compound, space group, system, functional, calculated band gap [eV]
orthorhombic PtNiSi₂, "Pmn2₁, no. 31", "(010)-oriented surface, 10.8 Å thick film", GGA-PBEsol, 0.00